{"formula": "Nb6CN2", "case": "(10-10) film, about 9 Å thick (on the ordered crystal's own axes)", "xc": "HSE", "work function [eV]": 3.5}
{"formula": "(110) chromium monosilicide surface", "sg": "P4/nmm", "case": "10.6 Å film", "xc": "HSE", "work function [eV]": 4.7, "experiment": "CrSi (P213): work function = 3.47 eV (298 K)"}
{"formula": "hR24-tungsten triboride", "xc": "GGA-PBEsol", "lowest ω_opt(Γ) (< 0 if imaginary) [cm⁻¹]": 190.5}
{"formula": "MgSc2Ge2", "sg": "P4/mbm", "case": "(101) surface, 12.0 Å film", "xc": "HSE", "theoretical band gap [eV]": 0.0}